Calculated properties

optB88-vdW//rev-vdW-DF2 predicts that the reaction HiPr-amd* → iPr-amd* + H* on Al/Cu-terminated θ-CuAl2(101) (HiPr-amd: N,N'-diisopropylacetamidine, iPr-amd: N,N'-diisopropylacetamidinate) (remark: the same calculation in rev-vdW-DF2 missed its lab check) has a barrier height from the adsorbed reactant to the transition state of 0.74 eV and an ETS − E(gas-phase reactant) of -0.79 eV. r2SCAN+rVV10 on rescaled rev-vdW-DF2 geometries predicts that H-substituted hexagonal MoSi2(10-11) (one Mo site, 4.6 Å below the Si-terminated surface) (H sits at the side of the vacancy, whose formation is included) (remark: the same calculation in rev-vdW-DF2 missed its lab check on pure metals) has a substitutional energy of H in place of Mo (H from ½ H2 gas, Mo to bulk Mo) of 3.72 eV. HSE06 predicts that an N atom (bonded to 4 Ga at 1.89 to 1.99 Å; 3.2 Å from the defect's centre; 1.6 Å into the GaN from the interface at the Ga face (0001) of GaN) at an N vacancy with added H (charge +2; 1.4 Å into the GaN from the interface at the Ga face (0001) of GaN) in a stack of pseudomorphic Al0.25Ga0.75N on GaN(0001) (remark: one small model of the interface; the alloy is an ordered stand-in; the passivant doesn't stay bonded at the defect) has a net charge on N from ground-state IAO population analysis of -0.84 e. TASK on r2SCAN geometries predicts that C-doped AlAs (F-43m, 6.25% of As sites substituted, 1.4×10²¹ cm⁻³) (periodic array of neutral dopants, at the undoped r2SCAN lattice, no spin-orbit coupling) (remark: not checked against measurements) has a change in VBM energy due to doping, with the host atom cores as reference of 0.137 eV, a Bloch character retained by the valence band edge of 96 %, a carbon character of the valence band edge of 2.9 %, an EC(doped) − EC(undoped) with the host cores aligned of 0.040 eV, a remaining spectral weight at the bottom of the conduction band of 94 % and a C-projected weight of the conduction-band edge of 2.7 %. r2SCAN with a full core hole gives an O atom (neighbours Ga at 1.85 Å (which has 4 O), In at 2.12 Å (6 O), Zn at 2.13 Å (4 O), In at 2.52 Å (6 O)) in amorphous InGaZnO4 generated with a cooling rate of 3 K/ps (defect-free, quenched sample 8, 1 eV broadening, energy scale calibrated to ZnO's measured peak) (remark: not checked against measurements; a learned potential made the glass) an O K-edge absorption cross section at the 1st of 3 peaks of 0.93 Mb, an O K-edge XANES peak height (absolute cross section, 2nd of 3 peaks) of 0.96 Mb and an O K-edge absorption cross section at the 3rd of 3 peaks of 0.96 Mb. HSE06 gives S_O–In_Hf in monoclinic hafnium oxide (P2_1/c) (charge 0, spin 1/2, on the O site with 3 Hf at a mean 2.08 Å, about C1 symmetry, nucleus: Hf with 6 O at 2.04 to 2.22 Å and 1 S at 2.84 Å, 2.84 Å from the atom with the most spin) (remark: this charge is never the stable one) an integrated spin magnetization in the atom's Voronoi volume of 0.032 electrons, a p-projected spin magnetization within the atom's PAW sphere of 0.002 electrons and an integrated d spin density inside the atomic PAW sphere of 0.015 electrons. r2SCAN with HSE06 band edges gives interstitial Pd in GaAl7N8 (Cm) (an ordered alloy) (remark: a lower state may be missing; not converged with the cell's size; such peaks were too low in GaN) an emission peak energy for radiative electron capture in charge state +1 of 2.57 eV. HSE06 on r2SCAN geometries predicts that Cd-substituted AlP (F-43m, 3.12% Cd occupancy on the Al site, 7.6×10²⁰ cm⁻³) (periodic array of neutral dopants, at the undoped r2SCAN lattice, no spin-orbit coupling) (remark: not checked against measurements) has an unfolded spectral weight at the Fermi wave vector kF of 62 %, a Cd contribution to the band at the Fermi level of 7.1 % and a projected weight of the undoped band on the atom to be replaced, at the Fermi surface of 0.5 %. r2SCAN+rVV10 gives the reaction Si-H + CH3OH → Si-OCH3 + H2 of one molecule with one Si-H bond in a-SiC:H with 42 at.% H (modeled as Si40C44H60) (at one 1.49 Å bond picked as typical, with the attacked Si bonded to 1 H and 3 C, and the leaving H to 1 Si) (remark: this method missed its lab check on reaction energies; the glass is a bond-switching model) a reaction free energy (25 °C, 1 bar of each gas, by-product in the gas phase) of -0.35 eV, a reaction free energy (400 °C, 1 bar of each gas, by-product in the gas phase) of -0.10 eV and a reaction free energy (900 °C, 1 bar of each gas, by-product in the gas phase) of 0.17 eV. DD-PBE0 on HSE06 geometries predicts that B on Al's site next to Be on Al's site in wurtzite AlN (P63mc) (charge 0, spin 1/2, about C1 symmetry, nucleus: Al with 4 N at 1.86 to 1.96 Å, 1.96 Å from the atom with the most spin) has an aluminum-27 nuclear quadrupole coupling eQV_zz/h of 6.89 MHz and an integrated spin magnetization in the atom's Voronoi volume of 0.001 electrons. rev-vdW-DF2 predicts that CpH on the Al/Ru-terminated RuAl(110) surface (remark: this method missed its lab check) has a surface binding energy of the adsorbate, Eb (negative if bound) of -2.08 eV and a reaction energy of formation from gaseous CH4 and gaseous H2 of 3.92 eV. HSE06-D3(BJ) on r2SCAN+rVV10 geometries gives one NH3 molecule on freestanding h-BN monolayer with a 13-atom hole formed by removing the three rings about one B, its 9 dangling-bond rim atoms each capped by one H (in its physisorption well) a theoretical HOMO–LUMO gap at the Γ point in a periodic sheet of 92 atoms of 5.44 eV. ωB97M-V/SMD//B3LYP-D4 gives the aqueous cleavage of the Si-Si bond of SiH(OH)-SiH2 in the ring SiH(OH)(SiH2)5 (a cluster model of amorphous silicon) by HF (3 further explicit waters, etchant at 1 mol/L, associative path) (remark: this method missed its lab check) an electronic energy of the product complex relative to the isolated reactants of -139.8 kJ/mol. HSE06 on r2SCAN+rVV10 geometries predicts that polar orthorhombic Hf0.5Zr0.5O2 (space group Pca2_1) with 6.25% of the cations replaced by Ca and 12.5% by Ta (stress-free, one quasi-random Hf13Zr13Ta4Ca2O64 cell) (remark: not checked against measurements) has a theoretical bandgap energy (counting any defect levels) of 5.06 eV. HSE06 gives Al on Ga's site next to Fe on Ga's site in wurtzite GaN (P63mc) (net spin 5 μB at charge 0 and 4 μB at charge -1) a generalized coordinate change ΔQ, charge states 0/-1 of 0.90 amu^½ Å and a largest atomic displacement between the 0 and -1 charge states of 0.09 Å. r2SCAN on HSE06 geometries predicts that Sr_Hf–N_O in HZO (Pc) (polar orthorhombic phase, Hf and Zr in alternate (001) planes, charge +2, spin 1/2, on the O site with 2 Hf and 1 Zr at a mean 2.11 Å, about C1 symmetry, nucleus: Zr with 7 O at 2.05 to 2.44 Å, 3.3 Å from the atom with the most spin) (remark: the isotropic part is numerically unsure by about 3 MHz; the isotropic part lacks core polarization; in a test radical the isotropic part was over 25% off the all-electron value) has a ⁹¹Zr Fermi contact term A_iso of -14.4 MHz. G0W0@r2SCAN + r2SCAN relaxation energies predicts that Be_Zr in m-zirconia (remark: the host's gap may be too narrow; the carriers probably lie mostly on the host's atoms; not converged with the cell's size; not checked against measurements) has a trap level Et − Ev (+/2+) of 1.29 eV. PBEsol predicts that rocksalt MgO with 4 B_Mg and 2 V_Mg per 16 f.u. (lowest arrangement found, stress-free, space group Cm, pseudocubic axes a ≤ b ≤ c, single domain at 0 K and fixed strain) (remark: not checked against measurements; the rock-salt cell is partly reconstructed; r2SCAN+rVV10 misses the rise in permittivity seen in real (Be,Mg)O films) has a large-signal permittivity along c over ±1 MV/cm of 8.05, a field-induced polarization at 1 MV/cm along the c axis of 0.62 μC cm⁻² and a stored energy density U under an electric field of 1 MV/cm along c of 0.31 J/cm³. rev-vdW-DF2 gives the N penetration TS at PtSi(011) (Si-terminated) (axes b < a < c, 1.3 N atoms/nm², between its most stable site on the surface and that up to 2.37 Å deep) (remark: the saddle leads to a state with a displaced host atom) a maximum host-atom displacement of 0.87 Å and an E_strain(host) of 1.81 eV. PBEsol on HSE06 geometries gives Cd on Ga's site next to a vacancy of P in zinc-blende GaP (F-43m) (charge +1, spin 1/2, about Cs symmetry, nucleus: Cd with 3 P at 2.49 Å, part of the defect, 3.96 Å from the atom with the most spin) (remark: this charge is never the stable one; the isotropic part lacks core polarization) a Fermi contact coupling constant of ¹¹¹Cd of -88.5 MHz and an anisotropic ¹¹¹Cd hyperfine coupling constant b (A∥ = a + 2b) of -27.5 MHz. harmonic transition-state theory on rev-vdW-DF2 predicts that the reaction SiF2CH3* → SiFCH3* + F* on Si/Ti-terminated Ti5Si3(0001) (remark: this method missed its lab check on barriers; the program warned about an electronic state) has a decadic logarithm of the forward rate coefficient in s⁻¹ at 200 °C of 1.3, a decadic logarithm of the forward rate coefficient in s⁻¹ at 300 °C of 3.3, a decadic logarithm of the forward rate coefficient in s⁻¹ at 400 °C of 4.7 and a log₁₀(k_−1/s⁻¹), reverse step, per site with θ = 1 for each reacting adsorbate, T = 300 °C of -3.0. rev-vdW-DF2 gives the band of the torsion of OH bonded to Si (one mode per cell) at the reacting site before the step O-HfCl3* + HCOOH → O-HfCl2(O2CH)* + HCl (earlier: HfCl4 binds at O-H and loses Cl as HCl) on α-cristobalite SiO2(101) with 4.9 single silanols per nm² (1.6 nm² cell) (remark: such values missed their lab check in r2SCAN+rVV10) a harmonic vibrational frequency of 501 cm⁻¹. HSE06 on r2SCAN geometries predicts that an O atom (bonded to 2 In, 1 Ga and 1 Zn; 3.08 Å from the defect) at an O vacancy (charge +2; the missing O was bonded to 2 In, 1 Ga and 1 Zn; nearest metals In at 2.3 Å, In at 2.3 Å, Ga at 2.3 Å, Zn at 2.4 Å and Ga at 3.6 Å) in amorphous In-Ga-Zn-O (In:Ga:Zn = 3:2:1) (remark: such values missed their lab check; a learned potential made the glass; includes a lasting rearrangement of the glass) has a ¹⁷O quadrupolar coupling constant C_Q of -3.19 MHz. r2SCAN on r2SCAN+rVV10 geometries predicts that a C atom (bonded to 3 H and N; one of 2 alike) of intact adsorbed SiMe3(NMe2) on bare, unpassivated (111) Cu2O (coverage 0.81 per nm²) (remark: another termination may be more stable; the surface is metastable, as it has a lower form) has an atoms-in-molecules (AIM) charge on C in the ground state of 0.26 e, a final-state Bader charge of C, including the core-hole charge of -0.82 e, a Bader electrons gained by the adsorbate upon core-hole creation (overestimates the charge transfer) of 0.17 and a highest minus lowest initial-state C 1s core-level shift (CLS) among like atoms of 0.11 eV.